Computed values

LAK with a full core hole on r2SCAN geometries gives an O atom (neighbours Zn at 1.94 Å (which has 4 O), In at 2.05 Å (5 O), In at 2.06 Å (5 O)) in amorphous InGaZnO4 (cooled at 270 K/ps) (defect-free, quenched sample 2, 1 eV broadening, energy scale calibrated to ZnO's measured peak) (remark: not checked against measurements; a learned potential made the glass) a X-ray absorption cross-section σ at O K-edge peak 1 of 4 of 0.71 Mb, an oxygen K-edge photoabsorption cross section at peak 2 of 4 of 0.80 Mb, an O K-edge XANES intensity at the top of peak 3 of 4 (as a cross section) of 0.48 Mb and a maximum cross-section of the 4th of 4 peaks in the O K-edge absorption spectrum of 0.43 Mb.